ScTi₂RuN (space group I4/mcm) by r2SCAN meta-GGA => volume per atom 14 A^3/atom
InAl₄P₅ (space group R3m), biaxial ε∥ = +0.5%, (0001) plane by PET-OMAD-S (machine-learned potential) => volume per atom 22 A^3/atom
TiIrCu (space group Cmcm) by r²SCAN+D3(BJ)-ATM => volume per atom 14 A^3/atom
CsKPdICl₃ (space group Pm) by HSE06 hybrid DFT => volume per atom 37 A^3/atom